Relaxed structures from a DFT study of randomly placed Ta atoms on Ti sites in TiN (Fm-3m); 12.0 per 100 lattice sites, or 24% of the Ti sites

They can include metastable forms, forms that only their symmetry keeps from distorting, and reference structures, such as a clean host or a free molecule. Many lattices were held, and may come from another functional. Learned potentials proposed many of the starting structures, and made any amorphous part.

A periodic cell (104 N, 25 Ta and 79 Ti atoms), relaxed in PBEsol with the lattice free:
208
Lattice="6.3923 -8.5131 6.3934 -10.6312 -6.376 -0.0109 4.2504 -6.3905 -10.652" pbc="T T T"
Ti -6.371 -12.753 -10.643
Ti 2.156 -10.664 -8.565
Ti -2.12 -10.616 -8.551
N -4.234 -14.874 -8.505
Ti -4.264 -12.778 -8.53
N -2.119 -12.75 -8.505
Ti 0.017 -12.795 -8.527
N 0.017 -10.653 -8.543
N -4.258 -10.64 -8.549
N -2.134 -8.53 -8.53
Ti -0.022 -8.519 -8.53
N 2.122 -8.529 -8.536
Ti 4.251 -8.504 -8.525
Ti 2.159 -6.403 -8.511
N 4.262 -6.385 -8.519
Ti 6.377 -12.799 -6.469
Ta -2.094 -17.04 -6.418
N 0.036 -17.022 -6.394
N -2.122 -14.889 -6.416
Ti 0.033 -14.88 -6.414
N 2.132 -14.899 -6.409
Ti -4.283 -14.839 -6.425
N -4.248 -12.771 -6.392
Ti -2.128 -12.805 -6.447
N 0.002 -12.793 -6.397
Ti 2.13 -12.787 -6.427
N 4.256 -12.782 -6.432
Ta 0.012 -10.656 -6.401
N 2.154 -10.676 -6.402
Ti 4.241 -10.66 -6.392
N -6.401 -10.632 -6.395
Ta -4.267 -10.64 -6.403
N -2.127 -10.644 -6.424
N 6.358 -10.637 -6.383
N -4.251 -8.522 -6.398
Ti -2.098 -8.492 -6.438
N -0.017 -8.499 -6.384
Ta 2.136 -8.521 -6.408
N 4.269 -8.515 -6.394
Ti -0.004 -6.407 -6.419
N 2.134 -6.363 -6.41
Ti 4.273 -6.384 -6.413
Ti 2.138 -4.246 -6.374
N 0.036 -19.14 -4.276
Ti 2.096 -19.144 -4.26
N 6.388 -17.058 -4.251
N 2.141 -17.032 -4.275
N -4.263 -14.868 -4.268
Ta -2.098 -14.855 -4.26
N 0.031 -14.903 -4.272
Ti 2.105 -14.924 -4.283
N 4.227 -14.92 -4.271
Ta 6.393 -14.922 -4.254
N 8.551 -14.944 -4.263
N -2.133 -12.751 -4.28
Ti 0.019 -12.78 -4.261
N 2.109 -12.773 -4.309
Ta 4.246 -12.759 -4.3
N 6.401 -12.775 -4.324
Ta 8.558 -12.794 -4.272
Ti -6.384 -10.64 -4.255
N 4.206 -10.607 -4.251
N -6.38 -8.508 -4.302
N -2.135 -8.517 -4.267
Ta -2.12 -6.395 -4.252
N 0.003 -6.386 -4.262
N 4.263 -6.393 -4.266
N 2.131 -4.229 -4.255
N -2.086 -17.015 -4.232
Ti 0.065 -17.016 -4.238
Ti 4.228 -17.029 -4.229
Ti -4.293 -12.781 -4.242
N -4.277 -10.642 -4.242
Ta -2.117 -10.639 -4.238
N 0.035 -10.644 -4.235
Ti 2.125 -10.626 -4.234
Ta 6.344 -10.629 -4.236
Ti -4.27 -8.503 -4.244
Ti -0.007 -8.517 -4.226
N 2.128 -8.527 -4.239
Ti 4.268 -8.517 -4.248
N -4.284 -6.371 -4.237
Ta 2.128 -6.372 -4.247
Ti 0.017 -4.243 -4.244
Ti 2.141 -17.014 -2.159
N 2.129 -14.911 -2.161
N -0.036 -12.771 -2.155
Ta 2.109 -12.748 -2.156
N -6.38 -10.674 -2.165
N -8.503 -8.501 -2.172
Ta -6.361 -8.522 -2.161
N -6.388 -6.382 -2.154
Ti 0 -19.145 -2.139
Ti -2.095 -17.005 -2.091
N 0.019 -17.028 -2.131
Ti 4.264 -14.969 -2.139
Ti -4.256 -14.881 -2.111
N -2.127 -14.887 -2.111
Ti -0.01 -14.928 -2.147
N 6.402 -14.925 -2.109
N -4.246 -12.77 -2.13
Ti -2.138 -12.76 -2.121
N 4.261 -12.776 -2.134
Ta 6.414 -12.761 -2.112
N 8.549 -12.773 -2.105
Ti -4.237 -10.651 -2.138
N -2.118 -10.638 -2.102
Ti 0.008 -10.608 -2.134
N 2.126 -10.613 -2.108
Ti 4.241 -10.582 -2.117
N 6.385 -10.606 -2.087
N -4.222 -8.512 -2.127
Ti -2.131 -8.521 -2.1
N -0.005 -8.498 -2.124
Ti 2.124 -8.536 -2.121
N 4.254 -8.497 -2.122
Ti -4.225 -6.382 -2.142
N -2.116 -6.396 -2.104
Ti 0.003 -6.382 -2.103
N 2.13 -6.403 -2.107
Ti 4.274 -6.399 -2.126
Ti -2.123 -4.271 -2.118
N -0.006 -4.285 -2.132
Ti 2.105 -4.284 -2.146
Ta -0.009 -2.135 -2.14
N -2.122 -17.018 -0.005
Ti -0.015 -17.018 -0.018
N -4.245 -14.884 -0.003
Ti -2.131 -14.902 0
N -0.027 -14.913 -0.012
Ta 2.122 -14.926 0.005
N 4.286 -14.913 -0.037
Ti -4.225 -12.775 -0.008
N -2.147 -12.764 0.001
N 6.425 -12.77 0.038
Ta -0.022 -12.748 0.005
N 2.133 -12.733 0.033
Ta 4.282 -12.743 0.028
Ta -6.356 -10.659 -0.02
N -4.221 -10.642 -0.013
Ti -2.137 -10.624 -0.004
N -0.004 -10.607 -0.012
Ti 2.129 -10.594 0.026
N 4.261 -10.605 -0.005
Ti 6.396 -10.615 0.01
Ta -8.51 -8.496 0.005
N -6.327 -8.516 0.036
Ti -4.205 -8.511 0.004
N -2.114 -8.507 0.007
Ti -0.005 -8.511 -0.01
N 2.129 -8.507 -0.002
Ti 4.263 -8.51 0.002
Ta -6.369 -6.378 0.029
N -4.222 -6.382 -0.005
Ti -2.121 -6.384 0.009
N -0.003 -6.398 0.007
Ti 2.114 -6.41 -0.01
N 4.263 -6.416 0.007
N -8.526 -6.344 -0.024
Ti -4.206 -4.251 0.018
N -2.114 -4.261 -0.01
Ti -0.028 -4.297 -0.02
N 2.094 -4.291 -0.038
N -6.378 -4.23 0.005
Ti -2.105 -2.144 0.046
N -0.017 -2.137 0.025
Ti -2.105 -17.016 2.09
Ti -4.238 -14.875 2.109
N -2.121 -14.89 2.115
Ti -0.003 -14.898 2.116
N -4.243 -12.761 2.113
Ti -2.15 -12.764 2.13
N -0.007 -12.753 2.122
N -6.339 -10.64 2.11
Ti -4.208 -10.635 2.113
N -2.114 -10.633 2.118
Ti -0.012 -10.605 2.102
N 2.123 -10.623 2.1
Ti 4.253 -10.624 2.106
N 6.388 -10.631 2.109
N -4.229 -8.516 2.121
Ti -2.124 -8.511 2.122
N 0.002 -8.509 2.116
Ti 2.133 -8.498 2.116
N 4.265 -8.524 2.123
N -2.121 -6.39 2.121
Ti -0.005 -6.405 2.131
N 2.14 -6.408 2.101
Ti 4.288 -6.44 2.134
N -0.02 -4.259 2.12
Ta 2.104 -4.266 2.127
Ti 2.127 -12.744 2.165
N 4.265 -12.738 2.172
Ti -6.324 -8.473 2.159
N -4.241 -14.874 4.248
Ti -2.152 -14.862 4.212
Ti -4.219 -12.776 4.227
Ta 0.009 -12.752 4.238
Ti -2.128 -10.624 4.242
Ta 2.141 -10.648 4.228
Ti -0.016 -8.509 4.232
N 2.138 -8.497 4.232
Ti 4.289 -8.477 4.235
N 4.269 -6.41 4.224
N -2.131 -12.754 4.253
N 2.169 -12.8 4.279
N -0.019 -10.605 4.258
N 4.263 -10.629 4.268

A periodic cell (104 N, 25 Ta and 79 Ti atoms), relaxed in PBEsol with the lattice free:
208
Lattice="-10.6324 0.0019 -6.3848 -4.2522 8.5294 8.5089 4.2487 8.5272 -8.5085" pbc="T T T"
Ta -4.234 8.518 -12.766
N -6.413 8.551 -12.73
Ti -4.261 6.371 -10.665
Ti -2.083 8.519 -10.662
N -6.392 6.392 -10.62
Ti -6.425 8.532 -10.62
N -4.252 8.5 -10.636
N 0.003 8.52 -10.646
Ti -8.487 10.648 -10.607
N -6.403 10.661 -10.639
Ta -4.262 10.681 -10.63
N -8.515 12.794 -10.622
N -4.298 6.388 -8.55
Ti -8.507 4.28 -8.502
N -6.415 4.264 -8.516
N -8.512 6.405 -8.517
Ti -6.44 6.394 -8.537
Ta -2.095 6.403 -8.518
Ti -8.516 8.535 -8.507
N -6.417 8.528 -8.509
Ta -4.275 8.54 -8.505
N -2.087 8.528 -8.511
Ti 0.041 8.513 -8.523
N 2.106 8.528 -8.515
N -8.51 10.655 -8.5
Ti -6.415 10.657 -8.509
N -4.313 10.706 -8.467
Ta -2.155 10.653 -8.519
Ti -8.52 12.768 -8.544
N -6.392 12.794 -8.512
N -10.62 2.15 -6.392
Ti -8.485 2.146 -6.435
N -6.372 2.133 -6.377
N -4.239 4.232 -6.386
Ti -2.067 4.233 -6.36
N -8.515 4.272 -6.406
Ti -6.402 4.257 -6.405
N -10.601 6.401 -6.409
Ti -8.489 6.415 -6.415
N -6.406 6.403 -6.388
Ta -4.275 6.403 -6.382
N -2.094 6.385 -6.382
Ti 0.02 6.398 -6.378
N 2.104 6.392 -6.372
N -8.52 8.534 -6.386
Ti -6.422 8.547 -6.391
Ti -2.104 8.535 -6.361
N 0 8.503 -6.377
Ti 2.104 8.526 -6.369
Ti -10.621 8.567 -6.396
N -4.261 8.572 -6.377
Ti -8.528 10.65 -6.381
N -6.39 10.64 -6.372
Ta -0.002 10.639 -6.354
N 2.137 10.629 -6.376
Ti -4.246 10.686 -6.359
N -2.149 10.674 -6.36
Ti -10.639 12.739 -6.368
N -8.533 12.768 -6.382
Ta -6.374 12.776 -6.381
N -4.241 12.808 -6.38
Ta -8.514 14.926 -6.395
N -6.359 14.944 -6.379
Ti -2.163 12.828 -6.34
Ti -10.673 2.131 -4.265
N -8.505 2.128 -4.295
Ti -6.346 2.11 -4.273
N -4.234 2.1 -4.257
N -10.626 4.241 -4.253
Ta -8.487 4.272 -4.264
N -6.373 4.264 -4.268
Ti -0.007 4.27 -4.261
N 2.122 4.282 -4.26
Ta -10.622 6.413 -4.264
N -8.485 6.432 -4.257
N -6.398 8.537 -4.256
N -10.639 8.563 -4.284
Ti -8.485 8.55 -4.268
Ti -10.617 10.67 -4.29
N -8.508 10.655 -4.267
Ti -2.139 10.663 -4.258
N -10.646 12.762 -4.251
Ti -4.253 12.787 -4.253
N -2.131 12.8 -4.26
Ti -0.004 12.791 -4.264
N -4.251 14.924 -4.26
Ta -4.257 4.235 -4.243
N -2.101 4.238 -4.246
Ti -6.414 6.418 -4.235
N -4.299 6.397 -4.216
Ta -2.111 6.403 -4.248
N 0.022 6.399 -4.242
Ti 2.112 6.388 -4.237
Ti 0.01 8.53 -4.233
N 2.112 8.521 -4.247
Ta -4.256 8.559 -4.241
N -2.094 8.561 -4.241
Ti -6.4 10.66 -4.229
N -4.266 10.691 -4.244
N 0.002 10.662 -4.223
Ti -8.515 12.757 -4.219
N -6.381 12.792 -4.248
Ta -10.647 14.903 -4.24
N -8.465 14.875 -4.239
Ti -6.342 14.928 -4.218
N -6.349 2.139 -2.167
Ti -8.51 10.655 -2.163
Ti -6.359 12.791 -2.177
Ti -4.253 14.933 -2.154
Ti -4.241 2.102 -2.139
N -2.125 2.124 -2.14
Ti -0.011 2.147 -2.129
Ti -2.089 4.231 -2.127
Ti -10.644 4.261 -2.07
N -8.514 4.301 -2.102
Ti -6.392 4.297 -2.135
N -4.246 4.269 -2.129
N 0.013 4.266 -2.147
N -10.623 6.372 -2.116
Ti -8.466 6.397 -2.097
N -6.382 6.403 -2.118
Ti -4.299 6.425 -2.109
N -2.128 6.404 -2.132
Ti 0.039 6.393 -2.111
Ta -10.621 8.531 -2.125
N -8.488 8.525 -2.129
Ti -6.405 8.508 -2.125
N -4.259 8.539 -2.102
N 0.002 8.526 -2.122
Ti -2.113 8.572 -2.117
N -2.128 10.646 -2.123
Ti 0.016 10.648 -2.132
N -10.609 10.684 -2.13
N -6.387 10.653 -2.142
Ti -4.264 10.663 -2.123
Ti -10.628 12.786 -2.125
N -8.497 12.781 -2.146
N -4.277 12.794 -2.122
Ta -2.145 12.778 -2.123
N 0.012 12.768 -2.127
N -6.377 14.921 -2.144
N -2.145 14.946 -2.135
Ta 0.014 14.932 -2.145
Ti 0.006 4.232 -0.051
Ta -0.017 0.015 -0.007
N -4.229 2.113 -0.024
Ti -2.104 2.124 -0.029
N -2.081 4.233 -0.031
Ti -8.509 4.301 -0.002
N -6.396 4.29 0.008
Ta -4.24 4.292 -0.019
N -12.719 6.389 -0.029
Ti -10.623 6.407 -0.026
N -8.511 6.409 0.01
Ti -6.399 6.415 0.001
N -4.288 6.438 0.012
Ta -2.127 6.409 -0.018
Ti -12.743 8.527 -0.003
N -10.629 8.535 0.015
Ti -8.515 8.52 0.009
N -6.382 8.517 0.007
Ti -4.243 8.529 -0.002
N -2.12 8.549 -0.002
N -8.529 10.62 -0.008
Ti -2.133 10.642 0.022
N -12.754 10.664 0.002
Ti -10.624 10.665 0.033
Ta -6.376 10.654 -0.002
N -4.233 10.657 0.001
N -0.011 10.655 -0.013
Ta -8.533 12.762 -0.018
N -6.354 12.795 -0.006
Ti -4.232 12.783 0.021
N -2.126 12.785 0.017
N -4.227 14.917 -0.011
Ti -2.167 14.929 0.01
N -0.059 14.872 -0.002
N -4.299 4.299 2.147
Ta -2.131 4.259 2.141
Ti -8.488 6.417 2.132
N -6.387 6.411 2.125
Ti -10.608 8.542 2.103
N -8.494 8.529 2.125
Ti -6.371 8.522 2.144
N -4.264 8.542 2.123
Ti -2.167 8.548 2.113
N -12.723 8.568 2.091
Ti -8.515 10.63 2.136
N -6.38 10.649 2.142
Ti -4.257 10.66 2.122
N -2.126 10.66 2.114
N -4.245 12.79 2.132
Ti -2.157 12.783 2.102
Ti -4.288 6.438 2.16
N -2.162 6.432 2.157
Ti -6.409 6.413 4.23
N -4.274 6.397 4.237
N -10.596 8.522 4.238
Ti -8.501 8.53 4.246
Ti -4.263 8.526 4.237
N -2.152 8.514 4.25
Ti -6.359 10.648 4.242
N -4.268 10.663 4.249
Ti -2.145 6.407 4.271
N -6.38 8.53 4.25
Ta -2.132 10.672 4.255
N -4.254 8.563 6.348
Ti -6.405 8.54 6.359

A periodic cell (104 N, 25 Ta and 79 Ti atoms), relaxed in PBEsol with the lattice free:
208
Lattice="-0.0001 -8.5018 8.5012 -4.2563 8.5123 8.5116 -12.7864 -2.1325 -2.1322" pbc="T T T"
N -12.788 -2.138 -0.003
Ti -10.687 -2.143 -0.002
N -8.56 -2.097 -0.026
Ti -12.812 -0.016 0.017
N -10.669 -0.003 0.013
Ti -4.252 -0.018 0.011
N -2.13 -0.013 0.024
Ti -12.79 -6.365 2.134
N -12.793 -4.252 2.108
Ti -10.698 -4.259 2.122
N -8.522 -4.258 2.141
Ti -12.787 -2.134 2.118
N -10.683 -2.135 2.118
Ta -8.536 -2.124 2.148
N -6.365 -2.138 2.14
Ti -4.249 -2.127 2.14
N -2.125 -2.125 2.13
N -12.791 -0.011 2.116
Ti -10.699 -0.007 2.094
N -8.528 0.005 2.088
Ti -6.365 -0.009 2.138
N -4.247 -0.026 2.128
Ti -2.11 -0.013 2.12
Ti -12.768 2.113 2.121
N -10.671 2.109 2.126
N -6.386 2.128 2.133
Ta -4.251 2.12 2.137
N -2.11 2.113 2.13
Ti -6.34 -4.271 2.162
N -12.78 -6.376 4.221
Ti -10.663 -6.36 4.221
N -10.662 -4.26 4.233
N -6.388 -4.263 4.232
Ti -12.769 -4.24 4.214
Ti -4.233 -4.231 4.219
N -2.12 -4.246 4.234
Ti -10.676 -2.16 4.239
N -12.789 -2.132 4.225
Ti -6.363 -2.131 4.224
N -4.247 -2.13 4.243
N -14.889 0.002 4.239
Ti -12.797 -0.023 4.211
N -10.679 0.002 4.216
N -6.353 0.01 4.228
Ti -4.242 -0.038 4.24
N -2.125 0.003 4.244
N -12.789 2.115 4.222
Ti -2.099 2.132 4.249
Ti -10.666 2.164 4.235
N -8.525 -6.374 4.272
Ti -8.549 -4.246 4.261
N -8.517 -2.154 4.289
Ti -2.123 -2.129 4.253
Ta -8.517 -0.004 4.252
Ti -14.914 2.123 4.255
N -8.526 2.148 4.285
N -4.251 2.125 4.259
Ti -6.395 2.161 4.256
N -14.921 4.248 4.27
Ti -12.784 4.241 4.269
N -10.647 4.239 4.25
Ti -8.506 4.24 4.293
N -2.133 4.225 4.264
N -6.395 4.258 4.26
Ti -2.108 -4.262 6.324
N -4.232 -4.221 6.343
N -10.651 -2.154 6.336
Ti -12.789 -2.127 6.323
Ti -4.233 -2.101 6.342
N -2.114 -2.128 6.347
N -12.785 4.276 6.348
N -12.797 -8.54 6.365
Ta -10.64 -8.524 6.378
N -8.501 -8.514 6.372
Ti -6.41 -8.489 6.376
Ta -12.79 -6.383 6.367
N -10.639 -6.36 6.368
Ti -8.53 -6.383 6.369
N -6.409 -6.39 6.374
Ta -4.245 -6.394 6.367
N -2.099 -6.353 6.371
N -8.547 -4.263 6.371
N -12.755 -4.23 6.362
Ti -10.632 -4.249 6.353
Ta -6.413 -4.234 6.36
Ti -8.516 -2.154 6.378
N -6.379 -2.125 6.37
Ti -14.892 0.004 6.361
N -12.807 -0.027 6.365
Ta -10.66 0.001 6.378
N -8.522 0.013 6.417
Ta -6.385 -0.012 6.385
N -4.227 -0.014 6.37
Ti -2.118 0.008 6.358
N -14.945 2.132 6.376
Ta -12.799 2.125 6.361
Ta -4.246 2.143 6.386
N -10.627 2.151 6.38
Ti -8.515 2.187 6.398
N -6.412 2.155 6.386
Ti -10.618 4.236 6.367
Ti -14.952 4.268 6.365
N -8.513 4.27 6.398
Ti -6.403 4.272 6.384
N -4.263 4.28 6.38
N -14.927 6.354 6.385
N -10.654 6.377 6.394
Ti -8.5 6.365 6.388
N -6.385 6.366 6.396
Ti -4.26 6.362 6.406
N -12.781 -2.137 8.448
Ti -8.524 -8.491 8.474
N -6.386 -8.489 8.51
N -12.78 -6.389 8.518
Ti -10.661 -6.359 8.516
N -8.535 -6.381 8.473
Ti -6.42 -6.422 8.51
N -4.261 -6.406 8.502
Ti -2.101 -6.397 8.513
Ti -12.749 -4.275 8.505
N -10.64 -4.273 8.501
Ti -8.517 -4.269 8.481
N -6.411 -4.26 8.527
N -2.128 -4.283 8.492
Ta -4.256 -4.234 8.519
Ta -14.913 -2.105 8.491
Ta -10.649 -2.133 8.484
N -8.492 -2.118 8.474
Ti -6.391 -2.101 8.518
N -4.291 -2.095 8.496
Ta -2.135 -2.113 8.485
N -14.895 0.041 8.507
Ti -12.804 -0.007 8.512
N -10.653 0.033 8.533
Ti -8.503 0.038 8.532
N -6.387 0.022 8.534
Ti -4.276 -0.015 8.502
N -2.136 0.036 8.469
Ti -14.949 2.134 8.502
N -12.777 2.1 8.503
Ti -10.596 2.131 8.526
N -8.508 2.142 8.515
N -4.261 2.137 8.508
Ti -6.418 2.153 8.519
N -10.632 4.233 8.518
Ti -8.502 4.249 8.517
Ti -17.036 4.25 8.501
N -14.945 4.25 8.502
Ta -12.804 4.261 8.481
N -6.383 4.259 8.516
Ti -4.26 4.293 8.505
Ta -10.633 6.395 8.498
N -8.49 6.379 8.518
Ti -6.387 6.368 8.528
N -4.274 6.389 8.516
Ti -4.265 8.492 8.525
Ta -8.52 -6.363 10.619
Ta -14.93 -4.275 10.632
N -12.77 -4.278 10.636
Ti -10.68 -4.297 10.634
N -8.531 -4.244 10.636
Ti -6.386 -4.236 10.643
N -2.134 -2.152 10.625
Ta -12.804 -2.111 10.625
N -10.649 -2.121 10.641
Ta -8.489 -2.121 10.626
N -6.372 -2.116 10.643
Ti -4.311 -2.116 10.645
N -12.781 0.003 10.645
N -8.514 0.027 10.637
Ti -6.383 0.013 10.641
N -4.279 -0.018 10.636
Ti -10.637 0.06 10.626
N -14.939 2.137 10.623
Ta -12.782 2.117 10.647
N -10.622 2.146 10.637
Ti -8.515 2.128 10.643
N -6.409 2.147 10.636
Ta -4.264 2.142 10.631
N -8.503 4.261 10.633
Ti -6.402 4.283 10.641
N -4.276 4.285 10.637
Ti -2.107 -4.278 10.652
N -4.251 -4.217 10.668
N -14.959 -2.095 10.661
Ti -14.929 0.024 10.662
N -14.918 0.013 12.745
Ti -8.517 0.019 12.743
N -6.392 0.011 12.744
Ti -10.642 2.107 12.746
N -8.513 2.145 12.742
Ti -6.388 2.155 12.75
Ti -4.284 -4.226 12.758
Ti -14.939 -2.124 12.771
N -12.817 -2.122 12.774
Ta -10.649 -2.124 12.797
N -8.487 -2.121 12.783
Ti -6.367 -2.141 12.771
N -4.284 -2.115 12.772
Ti -12.779 0.015 12.779
N -10.648 0.02 12.753
Ti -4.274 0.006 12.776
N -4.266 2.141 12.771
Ti -4.266 2.136 14.85
Ti -12.81 -2.13 14.87
N -8.55 -0.031 14.884
Ta -6.383 0.005 14.891
N -4.242 -0.001 14.896
